DFT results

Crystal  Symmetry  Case  Functional  Result
monoclinic Zn2Ge2AsP3  C2, #5  at 4.5 GPa  r2SCAN meta-GGA  computed smallest direct gap 1.461 eV
rhombohedral Au3Rb3Sb2  R-3m, #166  -2.25% uniaxial strain along [0001], other dimensions held  DFT (PBE)  hole mass (harmonic mean over directions) 0.464 m_e; energy relative to the unstrained cell 2.300 meV/atom; uniaxial stress, positive in tension -0.942 GPa